initially bare rutile GeO2(110), after adsorbing 5.6 HF per nm², 1.07 nm² cell
functional: r2SCAN+rVV10
remark: from a provisional projection; sensitive to the slab's thickness
average O-Ge back-bond ICOHP before surface modification (bonds that stay intact, surface O that receives 1 added H): -7.64 eV
post-modification mean ICOHP of surviving back bonds to Ge at surface O bonded to 1 added H: -5.25 eV